## InGaZnO₄ (IGZO) (space group #10), vacancy-N pair (VZn–NO), ordered arrangement of the alloy atoms
HSE06 results
remark: N_O–v_Zn can rearrange into a lower defect
metastable (-/2-) charge transition level above the VBM: 1.44 eV
metastable (-/2-) charge transition level below the CBM: 1.55 eV

## Pr₂(HPO₃)₃·H₂O (space group #14), O interstitial (Oᵢ), in equilibrium with the competing phases the host would decompose into
r2SCAN with HSE06 band edges results
defect formation energy at mid-gap: 4.09 eV

## YMgCu2 (space group P63/mmc)
r²SCAN results
volume per atom: 18.5 Å³ per atom

## ordered Ta₁.₅Nb₀.₅Se (space group #99)
r2SCAN+rVV10 results
density of states at the Fermi energy including spin-orbit interaction: 0.58 per eV per atom

## ZrGa(101) surface (space group #141), top layer Zr, then Ga and Zr
r²SCAN results
WF: 3.40 eV

## BaCa₂Te₃(10-10) surface (space group #164), top layer a half layer of BaTe, then CaTe
r2SCAN+rVV10 results
out-of-plane displacement of outer tellurium atoms (positive away from the slab centre): -0.09 angstrom
out-of-plane displacement of outer barium atoms (positive away from the slab centre): 0.00 angstrom

## TmPtP(10-11) surface (space group #187), top layer P, then Tm
r²SCAN results
WF: 4.06 eV

## Ag2AlF6 (space group P21/c), (001) surface, ending in Ag over F
r²SCAN results
out-of-plane displacement of outer silver atoms (positive away from the slab centre): -0.33 angstrom